Computed values

The reaction HI(g) → I(surface) + 1/2 H2(g) on initially bare Ru(10-10), after adsorbing 13.1 I per nm² (0.92 nm² cell) was studied in rev-vdW-DF2//r2SCAN+rVV10 (remark: r2SCAN+rVV10 missed its lab check; a rebuilt layer, which a real surface needn't reach; its electronic state is in doubt; r2SCAN+rVV10's magnetism here may be an artefact), where its average ΔE of reaction over the coverage range from zero to the present coverage equals -1.20 eV.
Within r2SCAN+rVV10, the reaction 1/2 Cl2(g) → Cl(surface) on Cl-covered ZrN(100) at a coverage of 7.2 Cl atoms/nm², starting from the clean surface (lateral cell area of 0.84 nm²) (remark: not checked against measurements) is found to have an average ΔE of reaction over the coverage range from zero to the present coverage of -3.09 eV and an interval-averaged reaction energy (coverage from 4.8/nm² to the current coverage) of -2.68 eV.
Within rev-vdW-DF2//r2SCAN+rVV10, the reaction 1/2 H2(g) → H(surface) on diamond(111), with one H on each top C atom, after adsorbing 4.6 H per nm² (lateral cell area of 0.88 nm²) (remark: r2SCAN+rVV10 missed its lab check on metals; a rebuilt layer, which a real surface needn't reach) is found to have an average ΔE of reaction over the coverage range from zero to the present coverage of 0.84 eV and an interval-averaged reaction energy (coverage from 2.3/nm² to the current coverage) of 0.57 eV.
Within RPBE//r2SCAN+rVV10, the reaction O(g) → O(surface) on initially bare Au(111), after adsorbing 1.1 O per nm² (0.87 nm² cell) (remark: r2SCAN+rVV10 missed its lab check) is found to have an average ΔE of reaction over the coverage range from zero to the present coverage of -2.50 eV.
The reaction HF(g) → HF(surface, split or whole) on HF/α-Al2O3(1-102) adsorption system (1.6 molecules nm⁻², initially clean surface) (lateral cell area of 1.22 nm²) was studied in RPBE//r2SCAN+rVV10 (remark: not checked against measurements), where its average ΔE of reaction over the coverage range from zero to the present coverage equals -1.76 eV and its interval-averaged reaction energy (coverage from 0.8/nm² to the current coverage) equals -1.78 eV.
Within rev-vdW-DF2//r2SCAN+rVV10, the reaction HCl(g) → HCl(surface, split or whole) on tetragonal SrTiO3(001) (SrO termination), clean at the outset, carrying 9.9 adsorbed HCl per nm² (lateral cell area of 1.21 nm²) (remark: not checked against measurements; a rebuilt layer, which a real surface needn't reach) is found to have an average ΔE of reaction over the coverage range from zero to the present coverage of -1.61 eV and an interval-averaged reaction energy (coverage from 7.4/nm² to the current coverage) of -1.09 eV.
The reaction 1/2 Br2(g) → Br(surface) on Cu(111) + 18.2 Br/nm² (adsorbed on the bare surface) (lateral cell area of 0.66 nm²) was studied in r2SCAN+rVV10 (remark: this method missed its lab check; a lower structure may exist; a rebuilt layer, which a real surface needn't reach), where its average ΔE of reaction over the coverage range from zero to the present coverage equals -1.20 eV and its interval-averaged reaction energy (coverage from 13.7/nm² to the current coverage) equals -0.68 eV.
The reaction HCl(g) → Cl(surface) + 1/2 H2(g) on Ge(111) terminated with 1 ML Cl (one per top Ge atom) and carrying an extra 3.2 Cl/nm² (lateral cell area of 1.25 nm²) was studied in HSE06//r2SCAN+rVV10 (remark: r2SCAN+rVV10 missed its lab check on metals; a rebuilt layer, which a real surface needn't reach), where its average ΔE of reaction over the coverage range from zero to the present coverage equals 0.44 eV.
The reaction 1/2 F2(g) → F(surface) on F-covered GaAs(110) at a coverage of 13.3 F atoms/nm², starting from the clean surface (lateral cell area of 1.35 nm²) was studied in rev-vdW-DF2//r2SCAN+rVV10 (remark: r2SCAN+rVV10 missed its lab check on metals; a rebuilt layer, which a real surface needn't reach), where its average ΔE of reaction over the coverage range from zero to the present coverage equals -3.29 eV and its interval-averaged reaction energy (coverage from 11.8/nm² to the current coverage) equals -3.27 eV.
The reaction 1/2 Br2(g) → Br(surface) on otherwise bare NiSi(010) slab (Pnma, with b the smallest lattice parameter) carrying 14.2 Br adatoms per nm² (lateral cell area of 1.13 nm²) was studied in RPBE//r2SCAN+rVV10 (remark: not checked against measurements; a rebuilt layer, which a real surface needn't reach; the starting surface has a lower form), where its interval-averaged reaction energy (coverage from 10.6/nm² to the current coverage) equals -0.34 eV.
The reaction HF(g) → F(surface) + 1/2 H2(g) on Pd(111) + 15.3 F/nm² (adsorbed on the bare surface) (lateral cell area of 0.79 nm²) was studied in RPBE//r2SCAN+rVV10 (remark: r2SCAN+rVV10 missed its lab check; a rebuilt layer, which a real surface needn't reach; its electronic state is in doubt; r2SCAN+rVV10's magnetism here may be an artefact), where its average ΔE of reaction over the coverage range from zero to the present coverage equals 1.02 eV.
Within RPBE//r2SCAN+rVV10, the reaction H(surface) + HCl(g) → Cl(surface) + H2(g) on 4H-SiC(0001), with one H on each top Si atom, after replacing 6.1 H per nm² by Cl (0.98 nm² cell) (remark: r2SCAN+rVV10 missed its lab check on metals; on the hexagonally stacked one of this polytype's two terraces) is found to have an average ΔE of reaction over the coverage range from zero to the present coverage of -0.46 eV and an interval-averaged reaction energy (coverage from 3.1/nm² to the current coverage) of -0.31 eV.
The reaction HCl(g) → HCl(surface, split or whole) on hydroxylated monoclinic ZrO2 (001) surface with 7.5 bridging OH/nm², after uptake of 0.9 HCl/nm² (lateral cell area of 1.07 nm²) was studied in rev-vdW-DF2//r2SCAN+rVV10 (remark: not checked against measurements), where its average ΔE of reaction over the coverage range from zero to the present coverage equals -1.36 eV.
Within rev-vdW-DF2//r2SCAN+rVV10, the reaction O(surface) + H2S(g) → S(surface) + H2O(g) on initially bare rutile GeO2(110), after replacing 2.8 O per nm² by S (lateral cell area of 1.07 nm²) (remark: not checked against measurements; sensitive to the slab's thickness) is found to have an average ΔE of reaction over the coverage range from zero to the present coverage of 0.09 eV and an interval-averaged reaction energy (coverage from 1.9/nm² to the current coverage) of 0.24 eV.
Within rev-vdW-DF2//r2SCAN+rVV10, the reaction F(g) → F(surface) on W(110) + 0.5 ML O (2×1, 3-fold hollow) + 14.2 F(ads) per nm² (lateral cell area of 1.13 nm²) (remark: r2SCAN+rVV10 missed its lab check; a rebuilt layer, which a real surface needn't reach) is found to have an average ΔE of reaction over the coverage range from zero to the present coverage of -4.59 eV.
The reaction HBr(g) → HBr(surface, split or whole) on HBr-adsorbed anatase TiO2(001) (7.0 HBr/nm², initially bare) (lateral cell area of 1.28 nm²) was studied in rev-vdW-DF2//r2SCAN+rVV10 (remark: not checked against measurements; a rebuilt layer, which a real surface needn't reach; the starting surface has a lower form), where its average ΔE of reaction over the coverage range from zero to the present coverage equals -1.11 eV and its interval-averaged reaction energy (coverage from 5.5/nm² to the current coverage) equals -0.32 eV.
The reaction OH(surface) + HBr(g) → Br(surface) + H2O(g) on GaN(10-10) terminated by one OH per top Ga and one H per top N, after OH→Br substitution of 4.1 per nm² (lateral cell area of 0.99 nm²) was studied in r2SCAN+rVV10 (remark: not checked against measurements), where its average ΔE of reaction over the coverage range from zero to the present coverage equals -0.55 eV and its interval-averaged reaction energy (coverage from 2.0/nm² to the current coverage) equals -0.44 eV.
The reaction O(surface) + 2 HBr(g) → 2 Br(surface) + H2O(g) on Br-substituted bixbyite Y2O3(111) (initially bare, 1.5 O nm⁻² replaced, 2 Br for each) (lateral cell area of 1.94 nm²) was studied in (RPA+rSE)@PBEsol//r2SCAN+rVV10 (remark: not checked against measurements; rSE may overbind here), where its average ΔE of reaction over the coverage range from zero to the present coverage equals -3.61 eV.
The reaction H(g) → H(surface) on Ag(111) + 13.9 H/nm² (adsorbed on the bare surface) (lateral cell area of 0.86 nm²) was studied in r2SCAN+rVV10 (remark: this method missed its lab check), where its average ΔE of reaction over the coverage range from zero to the present coverage equals -2.16 eV.
The reaction NH3(g) → N(surface) + 3/2 H2(g) on reconstructed clean C54-TiSi2(001) after adsorption of 7.7 N per nm² (lateral cell area of 1.57 nm²) was studied in rev-vdW-DF2//r2SCAN+rVV10 (remark: not checked against measurements; a rebuilt layer, which a real surface needn't reach), where its average ΔE of reaction over the coverage range from zero to the present coverage equals -0.62 eV.
Within RPBE//r2SCAN+rVV10, the reaction HBr(g) → Br(surface) + 1/2 H2(g) on initially bare Al(100), after adsorbing 0.8 Br per nm² (1.27 nm² cell) (remark: r2SCAN+rVV10 missed its lab check) is found to have an average ΔE of reaction over the coverage range from zero to the present coverage of -0.94 eV.
Within HSE06//r2SCAN+rVV10, the reaction HCl(g) → HCl(surface, split or whole) on restructured bare (010) surface of β-Ga2O3 following adsorption of 10.2 molecules of HCl per square nanometer (lateral cell area of 1.37 nm²) (remark: not checked against measurements; a rebuilt layer, which a real surface needn't reach) is found to have an average ΔE of reaction over the coverage range from zero to the present coverage of -1.35 eV and an interval-averaged reaction energy (coverage from 7.3/nm² to the current coverage) of -0.60 eV.
The reaction Cl(g) → Cl(surface) on reconstructed clean β-Si3N4(0001) surface after adsorption of 5.3 Cl/nm² (lateral cell area of 1.50 nm²) was studied in RPBE//r2SCAN+rVV10 (remark: not checked against measurements; a rebuilt layer, which a real surface needn't reach; its edge-sharing tetrahedra may be unusually reactive), where its average ΔE of reaction over the coverage range from zero to the present coverage equals -3.10 eV.
The reaction 1/2 O2(g) → O(surface) on Ir(100) + 10.2 O/nm² (adsorbed on the bare surface) (lateral cell area of 1.18 nm²) was studied in rev-vdW-DF2//r2SCAN+rVV10 (remark: r2SCAN+rVV10 missed its lab check; a rebuilt layer, which a real surface needn't reach), where its average ΔE of reaction over the coverage range from zero to the present coverage equals -1.82 eV and its interval-averaged reaction energy (coverage from 6.8/nm² to the current coverage) equals -1.23 eV.
Within rev-vdW-DF2//r2SCAN+rVV10, the reaction HF(g) → F(surface) + 1/2 H2(g) on initially clean Si(111)-(2×2) adatom–rest-atom surface after adsorption of 2.6 F atoms per nm² (lateral cell area of 1.53 nm²) (remark: r2SCAN+rVV10 missed its lab check on metals; a rebuilt layer, which a real surface needn't reach) is found to have an average ΔE of reaction over the coverage range from zero to the present coverage of -1.92 eV.
The reaction HF(g) → HF(surface, split or whole) on α-quartz SiO2(10-10) with 7.6 vicinal silanols per nm², after adsorbing 4.6 HF per nm² (1.31 nm² cell) was studied in HSE06//r2SCAN+rVV10 (remark: not checked against measurements), where its average ΔE of reaction over the coverage range from zero to the present coverage equals -0.70 eV and its interval-averaged reaction energy (coverage from 3.1/nm² to the current coverage) equals -0.77 eV.
The reaction 1/2 O2(g) → O(surface) on initially bare Si0.5Ge0.5(100)-p(2×2) with buckled dimers after adsorption of 9.8 O per nm² (lateral cell area of 1.23 nm²) was studied in HSE06//r2SCAN+rVV10 (remark: r2SCAN+rVV10 missed its lab check on metals; a rebuilt layer, which a real surface needn't reach; one random arrangement of the alloy), where its average ΔE of reaction over the coverage range from zero to the present coverage equals -4.01 eV and its interval-averaged reaction energy (coverage from 6.5/nm² to the current coverage) equals -4.01 eV.
The reaction H2O(g) → O(surface) + H2(g) on Nb(110) + 3.3 O/nm² (adsorbed on the bare surface) (lateral cell area of 0.92 nm²) was studied in r2SCAN+rVV10 (remark: this method missed its lab check), where its average ΔE of reaction over the coverage range from zero to the present coverage equals -2.78 eV.